Formula, Case, Functional, V–O(ligand) distance (mean) [Å], Mean distance from vanadium to its oxo oxygen atoms [Å], d_avg(V–OH₂) [Å], Number of hydrogen bonds accepted from the solute by outer-shell water molecules, Number of solute–outer water hydrogen bonds with the solute as acceptor
aqueous [VO(NO3)(H2O)4]⁺, "octahedral, doublet, ligand bound by 1 O; ligand, in any protonation state: nitrate", B3LYP-D4/C-PCM with 12 explicit outer waters, 2.040, 1.592, 2.087, 7, 3